First-principles data

| crystal | symmetry | functional | Sn–neighbour distance averaged over the 2 closest atoms [Å] | Ge–neighbour distance averaged over the 2 closest atoms [Å] |
|---|---|---|---|---|
| monoclinic Sr6Hg4Sn3Ge | C2 | GGA-PBEsol | 2.878 | 2.753 |